TaO₂At (space group Cmcm, No. 63) was studied in r2SCAN+D3(BJ), where its bulk modulus B equals 63 GPa.

Ca₄OS₃ (space group Pmn2₁, No. 31) was studied in hybrid DFT (HSE06), where its computed smallest direct gap equals 3.896 eV.

Within DFT (PBEsol), Lu3AgO6 (space group P-1) is found to have a bulk modulus B of 160 GPa.

Within DFT (r2SCAN), AuRb₃CsICl₂ (space group Pm, No. 6) is found to have a ρ of 3.788 g/cm3, an average nearest-neighbor distance ⟨d_NN⟩ of 3.400 angstrom, an a of 8.528 angstrom, a cell parameter along the b axis of 4.935 angstrom, a cell parameter along the c axis of 8.624 angstrom and a β (conventional cell) of 108.7 °.

Within DFT (PBEsol), LiSeSbS (space group Pm) (on the lattice of LiSeAsS) is found to have a D(E) averaged from about 0.2 eV below to about 0.2 eV above E_F of 0.021 states/eV per atom.

LaRhGe (space group P-6m2) was studied in optPBE-vdW, where its cell volume per atom equals 22.6 Å3/atom.

Within hybrid DFT (HSE06), RuMoW (space group P4/nmm, No. 129) (remark: without LO-TO splitting) is found to have a highest-frequency Γ mode without LO–TO splitting of 296 cm⁻¹.

Within PBEsol+SOC, FePt (iron platinum) (space group P4/nmm, No. 129) is found to have a D(E) averaged from about 0.2 eV below to about 0.2 eV above E_F of 0.847 states/eV per atom, a maximum atom-resolved spin moment of 2.747 μB and a maximum magnitude of the site-projected orbital moment of 0.067 μB. Experimentally, FePt (chemically ordered) has an ordered moment of 2.8 μB (for Fe, neutron diffraction).

Within DFT (LDA), ordered CaIn₀.₅Ga₀.₅N (space group P4mm, No. 99) (at 3 gigapascals) is found to have a cell volume per atom of 15.6 Å3/atom.

Within SevenNet-0 (machine-learned potential), W₃TaCN₃ (space group P3m1, No. 156) (remark: without LO-TO splitting) is found to have a highest-frequency Γ mode without LO–TO splitting of 870 cm⁻¹.

Within WC, CaInAlSe4 (space group I-4) is found to have a computed E_g of 2.21 eV.

Within DFT (r2SCAN), TlMgInI2Br4 (space group C2) (on the lattice of TlCdInI2Br4) (remark: without LO-TO splitting) is found to have a highest-frequency Γ mode without LO–TO splitting of 220 cm⁻¹.

Within hybrid DFT (HSE06), CuAgCa₂As₂ (space group P6̄m2, No. 187) is found to have a formation energy of -0.86 eV/atom.

Within r2SCAN+D4, ordered LiAl₀.₅In₀.₅Se₀.₅S₁.₅ (space group P1, No. 1) (remark: doubtful: it includes the strain energy of another functional's geometry) is found to have a formation energy of -1.31 eV/atom.

Pb₂Co (space group I4/mcm, No. 140) was studied in DFT (r2SCAN), where its D(E) averaged from about 0.4 eV below to about 0.4 eV above E_F equals 0.849 states/eV per atom and its highest zone-center phonon frequency of the computed cell equals 144.9 cm⁻¹.

Be3ZnSe4 (space group P-43m) was studied in HISS (remark: doubtful: it includes the strain energy of another functional's geometry), where its energy of mixing ΔE_mix (reference states: ZnSe and BeSe, both in space group F4̄3m) equals 28.70 meV atom⁻¹.